First-principles data

LaCu₂Sb₂Se₂O₄ (#139)
functional: r2SCAN+rVV10
lattice constant a: 3.843 Å
lattice constant c: 24.73 Å

Nb5Ru3 (P4/mmm), neutral Nb-on-Ru antisite (site 2 of 2), 32-atom cell
functional: HSE06
density of states within about 0.4 eV of the Fermi level: 0.697 states/eV per atom

TlCuS (#129), freestanding sheet, 1 layer
functional: r2SCAN+rVV10
ionization energy: 3.4 eV

Ti₄NbGa₃(101) slab (#140), 4.5 Å film
functional: PBEsol
surface energy: 2.0 J/m2

CuAuSn (#216), neutral antisite Au on the Cu sublattice, 24-atom cell, from the pure elements
functional: WC
remark: doubtful: it includes the strain energy of another functional's geometry
defect formation energy: 0.0 eV

InGaS₂ (#140)
functional: PBEsol
calculated band gap: 0.0 eV

YAu₂(001) slab (#139), 13.4 Å film
functional: HSEsol
calculated band gap: 0.0 eV

SrMnSb₂(101) slab (#129), 12.2 Å film
functional: MACE-MPA-0 (machine-learned potential)
remark: not the ground state
surface energy: 0.5 J/m2

W₃Au (#223)
functional: optB86b-vdW
remark: doubtful: it includes the strain energy of another functional's geometry
energy of formation: 0.3 eV/atom

HfB2 (P-3m1), Mg substituting for Hf, 1 in 18
functional: r2SCAN+SOC
remark: doubtful: it includes the strain energy of another functional's geometry
substitution energy: 2.8 eV

Ca₃ZnTa₄N₄O₈ (#111)
functional: r²SCAN
volume: 12 Å³/atom

VPd₅(100) slab (#65), 7.7 Å film
functional: LDA
remark: doubtful: it includes the strain energy of another functional's geometry
surface energy: 2.4 J/m2

Bi₂In₃SbTe₉ (#8)
functional: HSE06+D3
calculated band gap: 0.3 eV

Al₂O₃ (#6), F-on-O substitution (site 8 of 9), 1 in 18
functional: HSE06
remark: doubtful: it includes the strain energy of another functional's geometry
substitution energy: 2.9 eV

InGa₅Te₃Se₃, neutral Se-site vacancy (site 1 of 3) in a sheet, 36-atom cell
functional: PBEsol
remark: doubtful
electron affinity: 3.7 eV

Hf₂N₂Se (#194)
functional: r2SCAN+D3(BJ)-ATM
hole mass (harmonic mean over directions): 0.421 m_e

MgLiCuSiSTe₃ (#1)
functional: PBEsol
remark: doubtful
mean electron mass: 0.35 m_e

Mn₂Ni₄Zn₃(001) slab (#12), 7.4 Å film
functional: MACE-MPA-0 (machine-learned potential)
surface energy: 1.4 J/m2

MgZn3Se3Te (R3m), (11-20) surface, 8.2 Å film
functional: HSE06
electron affinity: 3.3 eV

MgZn2-type UNi₂, La-on-U substitution, 1 in 12
functional: PBEsol
spin polarisation near the Fermi level: 24.22 %

Hf5Ru6Sn (Immm), (001) surface, 13.6 Å film
functional: optB88-vdW
remark: doubtful: it includes the strain energy of another functional's geometry
surface energy: 2.7 J/m2

TiAu₂ (#139), Fe-on-Ti substitution, 1 in 9
functional: OFR2
density of states within about 0.4 eV of the Fermi level: 0.591 states/eV per atom
spin polarisation near the Fermi level: 16.48 %
net spin moment of the cell: 6.197 μB
largest spin moment on one atom: 3.166 μB

AuAgCu₂(110) slab (#47), 4.4 Å film
functional: EAM (force field)
surface energy: 1.2 J/m2

SrGa4O7 (C2/c), Ca substituting for Ga (site 2 of 2), 1 in 8
functional: r²SCAN
substitution energy: 1.2 eV

Zn3Al2Te6 (R3)
functional: r²SCAN
lattice constant a: 7.428 Å
lattice constant c: 21.01 Å
density: 5.040 g/cm³
mean distance to the nearest neighbour: 2.617 Å
mean distance from Zn to its 4 nearest neighbours: 2.658 Å

Pd2B (Pnnm)
functional: r²SCAN
density of states within about 0.4 eV of the Fermi level: 0.253 states/eV per atom

Na₂MgIrO₄ (#10), F-on-O substitution (6-fold site), 1 in 16
functional: HSEsol
density of states within about 0.4 eV of the Fermi level: 0.009 states/eV per atom
net spin moment of the cell: 3 μB
largest spin moment on one atom: 0.595 μB

AuZnGe (#216)
functional: PBEsol
lowest optical phonon at the zone centre (negative if imaginary): 137.2 cm⁻¹

NaAlSe₂ (#122)
functional: PET-OMat-S (machine-learned potential)
bulk modulus: 29 GPa

Nb₂BAs(112̄0) slab (#194), 8.4 Å film
functional: r²SCAN
work function: 4.1 eV

Fe₃Al₂ (#43)
functional: PBEsol
density of states within about 0.2 eV of the Fermi level: 0.776 states/eV per atom
spin polarisation near the Fermi level: -36.72 %
shear modulus (Hill average): 35.36 GPa
Young's modulus (Hill average): 98.64 GPa
largest spin moment on one atom: 2.085 μB
Poisson's ratio (Hill average): 0.395

Mg₂GeO₄ (#164)
functional: rigid-ion Morse (force field)
shear modulus (Hill average): 47.98 GPa
Young's modulus (Hill average): 125.4 GPa
elastic constant C11: 146.2 GPa
elastic constant C12: 79.87 GPa
elastic constant C13: 62.08 GPa
elastic constant C33: 308.1 GPa
measured: Mg2GeO4 (spinel, Fd-3m): shear modulus 110 GPa (single crystal, 298 K)